Simulation summary

* intergranular diffusion of H along the Σ5 (210)[001] symmetrical tilt boundary in fcc Ag: PBEsol (remark: the same calculation in r2SCAN missed its lab check) energy of substitutional H relative to the lowest-energy H configuration there 0.19 eV, relative energy of interstitial H, referenced to the most stable H state there 0.00 eV
* H diffusion in bulk Cu: RPBE+D4 (remark: the same calculation in r2SCAN missed its lab check) energy of substitutional H relative to the lowest-energy H configuration there 1.47 eV, relative energy of interstitial H, referenced to the most stable H state there 0.00 eV
* H diffusion along the coincidence interface of Cu(111) with Ta-terminated trigonal Ta2N(0001), matched at 13:9 surface cells, rotated by 13.9°, Ta2N strained by -1.2% and -1.2%: RPBE (remark: the same calculation in r2SCAN missed its lab check; an idealized interface) energy of substitutional H relative to the lowest-energy H configuration there 0.54 eV, relative energy of interstitial H, referenced to the most stable H state there 0.00 eV
* volume diffusion of H in fcc Au: r2SCAN (remark: this method missed its lab check) energy of substitutional H relative to the lowest-energy H configuration there 0.11 eV, relative energy of interstitial H, referenced to the most stable H state there 0.00 eV
* interfacial diffusion of H at the Ir(111)/TaN(0001) coincidence interface with Ta-terminated WC-type TaN, matched at 16:13 surface cells, rotated by 13.9°, TaN strained by 2.7% and 2.7%: r2SCAN (remark: this method missed its lab check; an idealized interface) energy of substitutional H relative to the lowest-energy H configuration there 1.51 eV, relative energy of interstitial H, referenced to the most stable H state there 0.00 eV
* H diffusion along the coincidence interface of Ru(0001) with N-terminated WC-type TaN(0001), matched at 16:13 surface cells, rotated by 13.9°, TaN strained by 2.2% and 2.2%: r2SCAN (remark: this method missed its lab check; an idealized interface) energy of substitutional H relative to the lowest-energy H configuration there 0.04 eV, relative energy of interstitial H, referenced to the most stable H state there 0.00 eV
* H diffusion in bulk Rh: r2SCAN+rVV10 (remark: the same calculation in r2SCAN missed its lab check) energy of substitutional H relative to the lowest-energy H configuration there 1.47 eV, relative energy of interstitial H, referenced to the most stable H state there 0.00 eV